First-principles data

Calculations on Ta4Pd5Pt (Cmmm, orthorhombic) with DFT-LDA (remark: doubtful: it includes the strain energy of another functional's geometry) yield an energy of mixing from Ta2Pd3 and Ta2Pt3 in the I4/mmm structure of -25.00 meV/atom.